Compound; Space group; Method; Remark; E_mix (ref. MgAl and MgIn, both R-3m) [meV per atom]
Mg2AlIn; P2/m; DFT (PBE); doubtful: it includes the strain energy of another functional's geometry; 27.34